Calculated properties

Formula, System, Functional, Remark, Effective coordination number in cation layer 1 (counted from the face with the higher vacuum level), Effective coordination number in cation layer 2 (counted from the face with the higher vacuum level), Effective coordination number in cation layer 3 (counted from the face with the higher vacuum level), Effective coordination number in cation layer 4 (counted from the face with the higher vacuum level), Effective coordination number in cation layer 5 (counted from the face with the higher vacuum level), Effective coordination number in cation layer 6 (counted from the face with the higher vacuum level)
"free-standing Hf0.5Zr0.5O2 slab (parent phase: antipolar orthorhombic Pbca, orientation: (010), cation layers: 6)", "indexed on a 10.0 × 5.2 × 5.1 Å cell, Hf and Zr in alternate planes, with 2 × (O replaced by NH) on each face per 51 Å² cell", r2SCAN+rVV10, not checked against measurements; sensitive to the arrangement of H, 5.5, 6.7, 6.8, 6.8, 6.7, 5.5